DFT results

crystal, space group, system, functional, remark, result
decomposition of surface-bound CCCCC to surface CCCC and a C adatom on Si-terminated tetragonal MoSi2(112), -, -, RPBE//rev-vdW-DF2, not checked against measurements; the surface itself rearranges, ΔE_rxn (species adsorbed separately) 0.86 eV
dissociation of adsorbed cyclo[CH(O)CH2CH2CHCHCH] into cyclo[CH(O)CH2CHCHCHCH]* and H* on Mo(110), -, -, harmonic transition-state theory on rev-vdW-DF2, this method missed its lab check on barriers, "log₁₀ of the forward rate constant kf (s⁻¹) at 200 °C 11.8; log₁₀ of the forward rate constant kf (s⁻¹) at 300 °C 12.0; log₁₀ of the forward rate constant kf (s⁻¹) at 400 °C 12.2; log10(k_rev/s⁻¹) at 300 °C, per site at unit coverages 6.2"
"p(2×2)-O/Ir(111) (0.25 ML, fcc hollow)", -, "surface Ir atom (bonded to 9 Ir, and to C of the adsorbate; 1.1 Å below the adsorbate-free surface's top heavy atom) beside reacted ZnEt2 (split into C2H5Zn (on Ir) and C2H5 (on Ir)), coverage 0.98 per nm²", r2SCAN on r2SCAN+rVV10 geometries, other products may be lower, ground-state Bader charge of Ir 0.07 e; Bader charge of Ir with the core hole (hole charge included) -0.11 e
4H-SiC, P63mc, "interstitial Cu, with the pure elements as reservoirs", rev-vdW-DF2 with HSE06 band edges, a lower state may be missing; not checked against measurements, formation energy with the Fermi level at midgap 4.87 eV; q minimizing the formation energy E_f(q) at EF = Eg/2 above the VBM 1 e
gas-phase dissociative electron attachment e⁻ + PO(OMe) → PO + OCH3⁻, -, -, CCSD(T)//ωB97X-D3(BJ), not checked against measurements, thermodynamic threshold energy at 0 K 2.78 eV
Si-I, -, "Fe(i)-Ga(Si) pair, charge +1, spin 2, about Cs symmetry, nucleus: Si with 4 Si at 2.35 to 2.36 Å, 4.8 Å from the atom with the most spin, mean of 2 alike", DD-PBE0 on HSE06 geometries, -, integrated spin magnetization in the atom's Voronoi volume 0.037 electrons
methylated a-SiO2 (SiOCH model) with 2.8 Si-CH3 and 1.4 OH per nm², -, "reaction C4H11O3Si* + H* → C4H10 + H2O3Si* at a full inhibitor layer of butyltrihydroxysilane (bound by Si(nBu)(OH)3 → SiC4H11O3* + H*; 2.8 per nm²), 1.45 nm² cell", transition-state theory on r2SCAN+rVV10, this method missed its lab check on layers' densities and losses; one patch of a glass that a learned potential made; the slab may have a lower form, "Arrhenius Ea,fwd at 250 °C 2.40 eV; forward log10 A (A in s⁻¹, 250 °C) 12.8; log10[k₊ (s⁻¹)] for the forward reaction at 250 °C -10.3; lg(k_rev/s⁻¹), T = 250 °C -20.2"
an adlayer of atomic W on Si-terminated tetragonal WSi2(112), -, 1.24 nm² cell, rev-vdW-DF2, "not checked against measurements; the surface itself rearranges; at best metastable in rev-vdW-DF2; lies above a mixture of thinner and denser layers in rev-vdW-DF2; may be far too high, as forms that rebuild the surface were set aside", "E_form per adsorbate (mean, 8.0 nm⁻², μ_W = bulk W) 1.02 eV; E_form per adsorbate (mean, 12.9 nm⁻², μ_W = bulk W) 1.02 eV; E_form per adsorbate (mean, 14.5 nm⁻², μ_W = bulk W) 1.00 eV"